An ordered monolayer of the thiol C10H5F17S (R-SH → RS* + H*, R = 1H,1H,2H,2H-perfluorodecyl, H* on a surface anion) on adsorbate-free AlN(10-10) was studied in r²SCAN+rVV10 on rev-vdW-DF2 geometries (remark: this kind of calculation missed its lab check; at one density or more, a packing with broken molecules is lower, so the layer may not last), where its grafting density giving the lowest per-molecule energy (of 2.16, 2.59 and 3.24) equals 2.16 molecules/nm².
Within rev-vdW-DF2, an ordered monolayer of the carboxylic acid C12H22O2 (R-COOH → RCOO* + H*, R = undec-10-enyl, H* on a surface anion) on unpassivated (110) face of rutile-structured SnO2 (remark: this kind of calculation missed its lab check; sensitive to the slab's thickness; at one density or more, not every molecule is bonded to the surface; at one density or more, protons moved, so the layer isn't quite the equation's product) is found to have a grafting density giving the lowest per-molecule energy (of 2.33, 3.11 and 4.66) of 2.33 molecules/nm².